1. 4H-SiC in P63mc, As on Si's site next to Si on C's site, in its lowest form at each charge: DFT (r2SCAN) (remark: not checked against measurements) lowest principal value of the elastic dipole (positive if it expands the crystal) (charge -1, Fermi level at the valence band top) 17.6 eV, middle principal value of the elastic dipole (positive if it expands the crystal) (charge -1, Fermi level at the valence band top) 31.2 eV, highest principal value of the elastic dipole (positive if it expands the crystal) (charge -1, Fermi level at the valence band top) 39.2 eV
2. rutile tin dioxide in P4$_2$/mnm, zinc–vacancy complex (Zn$_{\mathrm{Sn}}$–V$_{\mathrm{O}}$), lowest-energy structure taken separately for each charge: hybrid DFT (HSE06) (remark: not checked against measurements) lowest principal value of the elastic dipole (positive if it expands the crystal) (charge +2, Fermi level at the valence band top) -7.4 eV, middle principal value of the elastic dipole (positive if it expands the crystal) (charge +2, Fermi level at the valence band top) 10.3 eV, highest principal value of the elastic dipole (positive if it expands the crystal) (charge +2, Fermi level at the valence band top) 11.2 eV
3. gallium phosphide, cadmium–hydrogen complex (Cd$_{\mathrm{Ga}}$–H$_{\mathrm{i}}$), lowest-energy structure taken separately for each charge: hybrid DFT (HSE06) (remark: not checked against measurements) lowest principal value of the elastic dipole (positive if it expands the crystal) (charge 0) 9.5 eV, middle principal value of the elastic dipole (positive if it expands the crystal) (charge 0) 9.5 eV, highest principal value of the elastic dipole (positive if it expands the crystal) (charge 0) 10.4 eV
4. rock-salt ZrN in Fm-3m, Pt on Zr's site next to a vacancy of Zr, in the lowest form on its migration path: RPBE (remark: not checked against measurements) lowest principal value of the elastic dipole (positive if it expands the crystal) 5.1 eV, middle principal value of the elastic dipole (positive if it expands the crystal) 5.2 eV, highest principal value of the elastic dipole (positive if it expands the crystal) 5.2 eV
5. zinc oxide, lithium–sodium complex (Li$_{\mathrm{Zn}}$–Na$_{\mathrm{Zn}}$), lowest-energy structure taken separately for each charge: HSEsol (remark: not checked against measurements) lowest principal value of the elastic dipole (positive if it expands the crystal) (charge -1, Fermi level at the valence band top) 1.8 eV, middle principal value of the elastic dipole (positive if it expands the crystal) (charge -1, Fermi level at the valence band top) 3.0 eV, highest principal value of the elastic dipole (positive if it expands the crystal) (charge -1, Fermi level at the valence band top) 3.5 eV
6. gallium nitride, fluorine–indium complex (F$_{\mathrm{N}}$–In$_{\mathrm{Ga}}$), lowest-energy structure taken separately for each charge: hybrid DFT (HSE06) (remark: not checked against measurements) lowest principal value of the elastic dipole (positive if it expands the crystal) (charge +2, Fermi level at the valence band top) 12.8 eV, middle principal value of the elastic dipole (positive if it expands the crystal) (charge +2, Fermi level at the valence band top) 17.2 eV, highest principal value of the elastic dipole (positive if it expands the crystal) (charge +2, Fermi level at the valence band top) 19.3 eV
7. A-lanthanum oxide, interstitial bromine atom (Br$_{\mathrm{i}}$), in the lowest-lying minimum on its diffusion path: DFT-PBEsol (remark: not checked against measurements) lowest principal value of the elastic dipole (positive if it expands the crystal) (charge +1, Fermi level at the valence band top) 22.2 eV, middle principal value of the elastic dipole (positive if it expands the crystal) (charge +1, Fermi level at the valence band top) 26.8 eV, highest principal value of the elastic dipole (positive if it expands the crystal) (charge +1, Fermi level at the valence band top) 30.2 eV
8. gallium arsenide, interstitial molybdenum atom (Mo$_{\mathrm{i}}$), lowest-energy structure taken separately for each charge: DFT (r2SCAN) lowest principal value of the elastic dipole (positive if it expands the crystal) (charge +1, Fermi level at the valence band top) 4.0 eV, middle principal value of the elastic dipole (positive if it expands the crystal) (charge +1, Fermi level at the valence band top) 4.0 eV, highest principal value of the elastic dipole (positive if it expands the crystal) (charge +1, Fermi level at the valence band top) 5.8 eV